Simulation summary

1. silicon-rich a-SiN:H ([H] = 13 at.%, cell composition Si52N56H16), one Ar atom, most favorable site in one cell, center to nearest glass atom 2.57 Å before insertion, shortest contact after insertion 2.66 Å for Ar–H: r²SCAN+rVV10 (remark: not checked against measurements; the glass is a bond-switching model) solution energy (relative to the free gas, negative if bound) -0.20 eV, ΔZPE of dissolution 0.02 eV
2. additional manganese atom in the amorphous Al2O3 matrix, q = +3, EF = Eg/2 above the VBM, average of the lowest-energy sites of all cells: DD-PBE0 on r²SCAN geometries (remark: not checked against measurements; a learned potential made the glass; the glass settled further in some cells) solution energy (atomic Mn reference) -2.23 eV